Computed values

[r2SCAN+rVV10] bare Ru(0001), reaction WF4* → WF3* + F* (further dissociation; following WF6 → WF5* + F* and then WF5* → WF4* + F*; the grafted W is bonded to three Ru of the surface), 1.01 nm² cell: d(W–F) at the TS (bond cleaved) = 2.62 Å, lower bound on ν‡ (imaginary mode, absolute value) = 183 1/cm